compound, space group, method, result
Li2Na2Se4Ti, I-42m, r²SCAN+rVV10, EFG tensor eigenvalue Vzz for Na 0.46 ×10²¹ V/m²; (Vxx − Vyy)/Vzz at the Na site 0.27; magnitude of e²qQ/h at the Na site 1.15 MHz; highest pure quadrupole resonance frequency of sodium 0.579 MHz; EFG tensor eigenvalue Vzz for Li -0.056 ×10²¹ V/m²; (Vxx − Vyy)/Vzz at the Li site 0.38
laurionite-type barium chloride hydroxide, -, r2SCAN, EFG tensor eigenvalue Vzz for Cl -1.38 ×10²¹ V/m²; (Vxx − Vyy)/Vzz at the Cl site 0.43; magnitude of e²qQ/h at the Cl site 2.73 MHz; highest pure quadrupole resonance frequency of chlorine 1.41 MHz
Cs3F9NpTl2, P-3m1, r²SCAN+U, EFG tensor eigenvalue Vzz for Tl -3.87 ×10²¹ V/m²; (Vxx − Vyy)/Vzz at the Tl site 0.00
B6V2W, P6/mmm, r2SCAN, EFG tensor eigenvalue Vzz for V 1.33 ×10²¹ V/m²; (Vxx − Vyy)/Vzz at the V site 0.00; magnitude of e²qQ/h at the V site 1.67 MHz; highest pure quadrupole resonance frequency of vanadium 0.357 MHz; EFG tensor eigenvalue Vzz for W 9.95 ×10²¹ V/m²; (Vxx − Vyy)/Vzz at the W site 0.00